{"compound": "Ba9TiTa8O27", "space_group": "P4/mmm, #123", "method": "DFT (r2SCAN)", "bulk modulus B [GPa]": 186}